DFT results

Calculations on an isolated slab with 3 metal-atom layers built from bulk ferroelectric Pca21 HfO2 in the (111) orientation (bulk P along [001], 4 surface oxygen per face per 45 Å² cell replaced, each by 2 fluorine atoms) with r²SCAN on r²SCAN+rVV10 geometries (remark: not checked against measurements; it may have no barrier to the lower form; only metastable) yield a vacuum level step across the film (positive-polarization side minus negative-polarization side) of -0.65 eV.

Calculations on the 6-cation-layer free-standing (0001) slab of hexagonal wurtzite ZnO (P63mc) (2×2 lateral cell of 36 Å², positive face decorated with NH2⁻ and negative face with H⁺, 4 per face per cell) with LDA on r²SCAN+rVV10 geometries (remark: not checked against measurements; some molecules are loosely bound and turn easily; sensitive to the arrangement of H) yield a vacuum level step across the film (positive-polarization side minus negative-polarization side) of -0.06 eV.

Calculations on a free-standing (101) film of 8 cation layers cut from polar orthorhombic (Pca21) ZrO2 (polar axis c, with 1 × (3 O replaced by 2 N) on each face per 37 Å² cell, faces named by its polarization as cut) with LDA on r²SCAN+rVV10 geometries (remark: not checked against measurements; the film left that phase as it relaxed, and what it became depends on the search) yield a vacuum level step across the film (positive-polarization side minus negative-polarization side) of 0.01 eV.

Calculations on an isolated slab with 4 metal-atom layers built from bulk ferroelectric Pca21 Hf0.5Zr0.5O2 in the (101) orientation (spontaneous polarization along c, Hf/Zr/Hf/Zr plane sequence, 1 OH⁻/37 Å² added to the + face, 1 H⁺/37 Å² to the − face) with HSE06 on r²SCAN+rVV10 geometries (remark: not checked against measurements; sensitive to the arrangement of H) yield a vacuum level step across the film (positive-polarization side minus negative-polarization side) of -0.14 eV.